{"formula": "Co₃NiSi₈", "sg": "I4/mmm, #139", "case": "neutral Si-on-Co antisite (site 2 of 2), 24-atom cell, from the pure elements", "xc": "rev-vdW-DF2", "remark": "doubtful: it includes the strain energy of another functional's geometry", "defect formation enthalpy ΔH_f [eV]": 3.10}
{"formula": "TiWTe8", "sg": "P422", "xc": "PET-MAD-S 1.6 (machine-learned potential)", "G_Hill [GPa]": 16.73, "E_VRH [GPa]": 41.81, "C11 [GPa]": 69.11, "C12 [GPa]": 11.10, "C13 [GPa]": 1.81, "C33 [GPa]": 82.88}
{"formula": "Co", "sg": "Fm-3m", "case": "(001) surface, 20.8 Å film", "xc": "DFT-PBEsol", "γ_surf [J m⁻²]": 2.92, "observed": "Co (Fm-3m): mean surface energy = 1.95 J/m² (solid at melting point)"}
{"formula": "TiO2", "case": "(100) film, about 9 Å thick", "xc": "DFT-PBE", "VBM depth below vacuum [eV]": 7.67}
{"formula": "Be₂Al₃GaO₈", "sg": "Pm, #6", "case": "neutral O monovacancy (site 6 of 8), 42-atom cell", "xc": "DFT-PBE", "avg. 1NN radial relaxation around the defect (+ outward, − inward) [Å]": -0.079, "maximum change in position of a host atom [Å]": 0.095}
{"formula": "YScN₂", "sg": "P4/mmm, #123", "case": "(110) facet, 4.7 Å film", "xc": "DFT-PBE", "VBM depth below vacuum [eV]": 2.75}
{"formula": "PtPdSe₄", "sg": "P2₁/c, #14", "case": "(010) facet, 5.9 Å film", "xc": "DFT-PBE", "VBM depth below vacuum [eV]": 5.17}
{"formula": "α-germanium(II) selenide", "sg": "Pnma, #62", "case": "Al-on-Ge substitution, 6.25% Al", "xc": "rev-vdW-DF2", "lattice parameter a [Å]": 11.28, "unit cell dimension b [Å]": 3.901, "lattice parameter c [Å]": 4.247, "average nearest-neighbor distance at the 3-coordinate dopant site [Å]": 2.457, "lattice volume change on a per-atom basis [%]": -0.978}
{"formula": "strontium lanthanum gallate (SrLaGaO₄)", "sg": "I4mm, #107", "case": "Pb-on-Ga substitution, 1 in 5", "xc": "SevenNet-0 (machine-learned potential)", "ΔE_sub [eV]": 3.99}
{"formula": "TiVO₄", "sg": "Cmmm, #65", "case": "(010) facet, 9.8 Å film", "xc": "DFT (LDA)", "remark": "doubtful: it includes the strain energy of another functional's geometry", "γ_surf [J m⁻²]": 0.86}
{"formula": "cooperite (platinous sulfide)", "case": "(101) facet, 18.3 Å film", "xc": "DFT-PBE", "mean nearest-neighbor separation [Å]": 2.308, "vertical distance between the film's topmost and bottommost nuclei [Å]": 16.63, "minimum interatomic distance [Å]": 2.245}
{"formula": "Zr₂InC MAX phase", "sg": "P6₃/mmc, #194", "case": "Al-on-In substitution, 1 in 8", "xc": "DFT (r2SCAN)", "remark": "doubtful: it includes the strain energy of another functional's geometry", "ΔE_sub [eV]": 0.41}